Crystal & Space group & Case & Functional & Result & experimental value \\
\hline
YNbSn & P4/nmm & (100) face, 10.4 Å film & GGA-PBEsol & surface formation energy 1.62 J m⁻² & - \\
Ra$_2$Sn & Fm-3m & - & GGA-PBEsol & density of electronic states g(E) within roughly 0.4 eV on either side of the Fermi level 0.622 states/eV per atom & - \\
B$_2$PSb & R3m & (11-20) face, 6.9 Å film & GGA-PBEsol & EA 4.79 eV & - \\
body-centered tetragonal gallium & - & (100) face, 11.2 Å film & DFT-LDA & surface formation energy 0.70 J m⁻² & Ga (Cmce): mean surface energy = 0.77 J/m² (293 K) \\